Computed values

N8Si5Zr [I-4] by GFN1-xTB (tight binding) (remark: without LO-TO splitting) → highest Γ-point phonon frequency 839 cm-1
BaSiZn [P63/mmc], +2.4% biaxial strain in the (10-10) plane by r2SCAN → DOS within ~0.2 eV of EF 0.262 states/eV per atom, energy relative to the unstrained structure 9.261 meV/atom, average in-plane stress (σxx + σyy)/2 (tensile > 0) 2.313 GPa
MgB2S4 [I4/m] by r2SCAN → calculated electronic band gap 2.45 eV
BPt6Sc2 [Fm-3m], on the lattice of Sc2Ni6B by HSE06 → calculated electronic band gap 0.00 eV
Ag5La [F-43m] by r2SCAN → enthalpy of formation -0.19 eV/atom
C6H4F8N2O6 [P-1], -0.8% biaxial strain in the (100) plane by HSE06+D3 → cell parameter a 5.026 Å, length of lattice vector b 6.277 Å, lattice parameter c 8.945 Å, D_calc 2.112 g cm⁻³, mean NN distance 1.259 Å, d_min(O–first shell) 1.198 Å
MgS3Se2Zn4 [Imm2] by optB88-vdW → calculated minimum vertical band gap 1.756 eV
Al3CoMn2 [P4/mmm], +3% biaxial strain in the (001) plane by PBEsol → DOS within ~0.2 eV of EF 0.674 states/eV per atom, spin polarization near EF -58.56 %, largest single-site spin moment (m_max) 1.900 μ_B, magnetocrystalline anisotropy energy (MAE, easy axis positive) 0.089 meV/atom, uniaxial magnetocrystalline anisotropy constant Ku (positive for easy axis) 1.173 MJ/m³, local orbital moment on the most magnetic species 0.040 μ_B
Ruddlesden-Popper Ba2O4Zr [I4/mmm] by MS1 → calculated minimum vertical band gap 3.715 eV
Co3FeNi [P21/m] by MACE-MPA-0 (machine-learned potential) → polycrystalline shear modulus in the Voigt-Reuss-Hill approximation 83.76 GPa, aggregate Young's modulus Y (VRH) 216.5 GPa, ν (Hill average) 0.293, longitudinal wave velocity of the polycrystalline aggregate 5.742 km s⁻¹, S-wave velocity of the polycrystalline material 3.109 km s⁻¹, Debye temperature from elastic constants 462.1 K
Se8Zn9 [Fm-3m] by vdW-DF-cx → DOS within ~0.4 eV of EF 0.173 states/eV per atom
TiAl3-type InPd3 [I4/mmm], +3.6% shear strain between [100] and [001] by PBEsol → calculated electronic band gap 0.00 eV
C2Cr3N3Ta2 [P3m1] by MACE-MPA-0 (machine-learned potential) → lowest zone-center optical phonon frequency (negative if imaginary) 55.77 cm-1
iron(III) antimonate (FeSbO4) [I41md] by PBEsol → total magnetic moment per atom 0.00 μB/atom
MgCu2-type Fe2Zr by MACE-MPA-0 (machine-learned potential) → enthalpy of formation -0.29 eV/atom; vs observed: formation enthalpy -75 kJ/mol
Zn3Hg3S4Te2 [P3m1] by MACE-MPA-0 (machine-learned potential) → bulk modulus 40 GPa